Computed values

LAK on r²SCAN geometries gives an O atom (bonded to 1 In, 1 Ga and 2 Zn; 3.28 Å from the defect) at interstitial H (charge +1; as a hydroxyl; nearest metals Zn at 2.5 Å, Ga at 2.5 Å, In at 2.6 Å, In at 3.4 Å and In at 3.4 Å) in am-InGaZnO₄ (remark: such values missed their lab check; a learned potential made the glass) an oxygen-17 quadrupolar coupling C_Q of 3.39 MHz. LAK on r²SCAN geometries predicts that an O atom (bonded to 4 In; 2.90 Å from the defect) at interstitial H (charge +1; as a hydroxyl; nearest metals In at 2.6 Å, In at 2.6 Å, Ga at 2.8 Å, In at 2.8 Å and In at 3.2 Å) in indium gallium oxide (amorphous, 3 In per 1 Ga) (remark: such values missed their lab check; a learned potential made the glass; includes a lasting rearrangement of the glass) has an oxygen-17 quadrupolar coupling C_Q of -2.89 MHz. r²SCAN predicts that an O atom (bonded to 2 In, 1 Ga and 1 Zn at 1.84 to 2.43 Å) in amorphous In-Ga-Zn-O (In:Ga:Zn = 4:2:3) (pristine, quenched model 6) (remark: such values missed their lab check; a learned potential made the glass) has an oxygen-17 quadrupolar coupling C_Q of 3.18 MHz and an asymmetry parameter η of the electric field gradient tensor of 0.44. LAK on r²SCAN geometries predicts that an O atom (bonded to 2 In and 1 Ga; 2.83 Å from the defect) (the higher in coupling of 2 such) at an O vacancy (charge 0; the missing O was bonded to 3 In and 1 Ga; nearest metals In at 1.7 Å, In at 2.0 Å, Ga at 2.2 Å, In at 2.7 Å and Ga at 3.3 Å) in indium gallium oxide (amorphous, 2 In per 1 Ga) (remark: such values missed their lab check; a learned potential made the glass; includes a lasting rearrangement of the glass) has an oxygen-17 quadrupolar coupling C_Q of 4.83 MHz. HSE06 on r²SCAN geometries gives an O atom (bonded to 1 In, 1 Ga and 1 Zn at 1.84 to 2.13 Å) in amorphous In-Ga-Zn oxide (In:Ga:Zn = 3:1:2) (defect-free, quenched sample 2) (remark: such values missed their lab check; a learned potential made the glass; the sign means little, as η is near 1) an oxygen-17 quadrupolar coupling C_Q of 5.32 MHz. LAK on r²SCAN geometries gives an O atom (bonded to 3 In at 2.04 to 2.08 Å) in indium gallium oxide (amorphous, 1 In per 1 Ga) (pristine, quenched model 2) (remark: such values missed their lab check; a learned potential made the glass) an oxygen-17 quadrupolar coupling C_Q of 5.55 MHz. HSE06 on r²SCAN geometries predicts that an O atom (bonded to 4 In; 2.69 Å from the defect) at an O vacancy holding one H (charge -1; as H on metal; the missing O was bonded to 1 In, 1 Ga and 1 Zn; nearest metals Zn at 1.9 Å, In at 2.2 Å, Ga at 2.4 Å, Ga at 3.0 Å and Ga at 3.4 Å) in amorphous In-Ga-Zn-O (In:Ga:Zn = 2:1:1) (remark: such values missed their lab check; a learned potential made the glass; metals trap two of the electrons, and in HSE06 such forms are almost never as stable as charge +1; includes a lasting rearrangement of the glass) has an oxygen-17 quadrupolar coupling C_Q of 2.19 MHz. r²SCAN predicts that an O atom (bonded to 4 In at 2.09 to 2.29 Å) in am-In₂O₃ (pristine, quenched model 4) (remark: such values missed their lab check; a learned potential made the glass) has an oxygen-17 quadrupolar coupling C_Q of 1.56 MHz and an asymmetry parameter η of the electric field gradient tensor of 0.30. r²SCAN gives an O atom (bonded to 3 In; to 4 In without the defect; 1.43 Å from the defect) at interstitial H (charge +1; as a hydroxyl; nearest metals In at 2.5 Å, In at 2.6 Å, In at 2.8 Å, In at 2.9 Å and In at 2.9 Å) in amorphous In-Ga-Zn-O (In:Ga:Zn = 10:1:1) (remark: such values missed their lab check; a learned potential made the glass; the structure isn't a minimum in HSE06; includes a lasting rearrangement of the glass) an oxygen-17 quadrupolar coupling C_Q of -2.20 MHz and an asymmetry parameter η of the electric field gradient tensor of 0.64. r²SCAN gives an O atom (bonded to 1 In, 1 Ga and 1 Zn; to 1 Ga and 2 Zn without the defect; 2.87 Å from the defect) at an O vacancy (charge +2; the missing O was bonded to 2 In and 2 Zn; nearest metals In at 2.0 Å, In at 2.2 Å, Zn at 2.7 Å, Zn at 3.2 Å and Zn at 3.7 Å) in amorphous In-Ga-Zn-O (In:Ga:Zn = 1:3:2) (remark: such values missed their lab check; a learned potential made the glass) an oxygen-17 quadrupolar coupling C_Q of 4.98 MHz and an asymmetry parameter η of the electric field gradient tensor of 0.29. LAK on r²SCAN geometries predicts that an O atom (bonded to 1 In, 1 Ga and 2 Zn at 1.86 to 2.21 Å) in amorphous In-Ga-Zn-O (In:Ga:Zn = 1:1:2) (pristine, quenched model 6) (remark: such values missed their lab check; a learned potential made the glass) has an oxygen-17 quadrupolar coupling C_Q of 3.24 MHz. LAK on r²SCAN geometries predicts that an O atom (bonded to 3 In at 2.07 to 2.20 Å) in amorphous In-Ga-Zn oxide (In:Ga:Zn = 2:1:2) (defect-free, quenched sample 1) (remark: such values missed their lab check; a learned potential made the glass) has an oxygen-17 quadrupolar coupling C_Q of 3.86 MHz. HSE06 on r²SCAN geometries predicts that an O atom (bonded to 4 Zn; to 1 In and 3 Zn without the defect; 3.52 Å from the defect) at an O vacancy (charge +2; the missing O was bonded to 2 In and 2 Zn; nearest metals In at 2.1 Å, Zn at 2.6 Å, Zn at 2.6 Å, In at 2.7 Å and Zn at 3.2 Å) in indium zinc oxide (amorphous, 1 In per 3 Zn) (remark: such values missed their lab check; a learned potential made the glass; includes a lasting rearrangement of the glass) has an oxygen-17 quadrupolar coupling C_Q of -2.55 MHz. LAK on r²SCAN geometries predicts that an O atom (bonded to 1 In and 3 Zn; 3.27 Å from the defect) at an O vacancy (charge 0; the missing O was bonded to 1 In and 3 Zn; nearest metals Zn at 1.4 Å, Zn at 1.8 Å, Zn at 1.9 Å, In at 2.3 Å and Zn at 3.0 Å) in indium zinc oxide (amorphous, 1 In per 1 Zn) (remark: such values missed their lab check; a learned potential made the glass) has an oxygen-17 quadrupolar coupling C_Q of -2.03 MHz. LAK on r²SCAN geometries gives an O atom (bonded to 3 Ga; 2.91 Å from the defect) at an O vacancy holding one H (charge +1; as H on metal; the missing O was bonded to 3 Ga; nearest metals Ga at 1.7 Å, Ga at 2.0 Å, Ga at 2.0 Å, Ga at 2.9 Å and Ga at 3.1 Å) in am-Ga₂O₃ (remark: such values missed their lab check; a learned potential made the glass) an oxygen-17 quadrupolar coupling C_Q of 5.19 MHz. r²SCAN gives an O atom (bonded to 1 In and 2 Ga; 2.70 Å from the defect) at interstitial H (charge -1; as a hydroxyl; nearest metals Ga at 2.4 Å, In at 2.5 Å, In at 2.8 Å, Ga at 2.9 Å and Ga at 3.0 Å) in indium gallium oxide (amorphous, 1 In per 2 Ga) (remark: such values missed their lab check; a learned potential made the glass; it may ionize in a larger cell; metals trap two of the electrons, and in HSE06 such forms are almost never as stable as charge +1) an oxygen-17 quadrupolar coupling C_Q of 5.34 MHz and an asymmetry parameter η of the electric field gradient tensor of 0.20. r²SCAN predicts that an O atom (bonded to 2 In and 2 Zn; 3.18 Å from the defect) at interstitial H (charge -1; as H on metal; nearest metals In at 1.8 Å, Ga at 1.8 Å, Zn at 2.8 Å, Ga at 3.0 Å and In at 3.1 Å) in amorphous In-Ga-Zn-O (In:Ga:Zn = 2:3:1) (remark: such values missed their lab check; a learned potential made the glass; usually not the lowest form at this charge) has an oxygen-17 quadrupolar coupling C_Q of 2.55 MHz and an asymmetry parameter η of the electric field gradient tensor of 0.69.